First-principles data

crystal	symmetry	case	theory	remark	result
diamond cubic Si	Fd-3m	Sb on Si's site next to interstitial Cl, net spin 1 μB at charge +1 and 0 μB at charge 0, in a metastable form at charge 0	DFT-r2SCAN	one charge is never the lowest (negative U); the pair isn't bound at some charges; from an extrapolated curve; such values missed their lab check	reorganization energy in charge state 0, from the optimized geometry of charge state +1 0.18 eV
a free-standing (10-10) film of 3 cation layers cut from wurtzite (P63mc) GaN	-	bare	one-shot HSE06 on r2SCAN+rVV10 orbitals and geometries	not checked against measurements; the k-mesh can miss a band edge	ionisation energy (mean of both faces) 6.47 eV; electron affinity averaged over both surfaces 3.67 eV; computed band gap E_g (counting any surface states) 2.80 eV